Calculated properties

r2SCAN meta-GGA run on BaMg2O3 (space group Immm, #71), +0.8% biaxial strain parallel to (100) finished: lattice parameter a = 3.567 Å, unit-cell edge length b = 4.197 Å, cell parameter along the c axis = 10.64 Å, mass density = 4.876 g/cc, mean nearest-neighbor separation = 2.157 Å, minimum first-shell distance around Ba = 2.754 Å
r2SCAN meta-GGA run on MgCdSSe (space group Pmm2), at 0.5 GPa finished: lattice parameter a = 4.162 Å, unit-cell edge length b = 4.182 Å, cell parameter along the c axis = 5.848 Å, mass density = 4.043 g/cc, mean nearest-neighbor separation = 2.505 Å, minimum first-shell distance around Mg = 2.456 Å